Calculated properties

(11-20)-oriented Ni1 Rh1 Sb2 Ti2 surface (R3m, rhombohedral), 4.2 Å thin film | PBEsol+SOC | electron affinity: 4.21 eV